oxygen vacancy close to the interface between amorphous SiO₂ and (010) β-Ga₂O₃, interface 1, depth 0.4 Å into a-SiO₂, CN(Ga) = 2, CN(Si) = 1 by HSE06 hybrid DFT (remark: one site in one model; shallow levels aren't counted) -> stable charge with the Fermi level at the VBM of β-Ga2O3 2 e, stable charge with the Fermi level at the CBM of β-Ga2O3 0.00 e